DFT results

| compound | symmetry | system | theory | result |
|---|---|---|---|---|
| MgZnSe₂ | R3̄m | +2% biaxial strain in the (0001) plane, other dimensions held | r²SCAN | calculated direct band gap 1.066 eV |
| MgPbSn₄Se₅S | Pm | - | MACE-MPA-0 (machine-learned potential) | maximum zone-centre vibrational frequency of the computational cell 223.0 cm^-1 |